monoclinic HfSi4C5 (space group Cm), constrained to the GeSi4C5 lattice
functional: PBEsol
remark: doubtful: a control may not isolate what it is meant to, or may not be quite as described; without LO-TO splitting
highest optical phonon frequency at Γ: 929 1/cm

monoclinic FeC2N2S2 (space group C2/m), under uniaxial strain of -1.5% in the [100] direction
functional: r2SCAN+rVV10
remark: not the ground state; without LO-TO splitting
highest optical phonon frequency at Γ: 2160 1/cm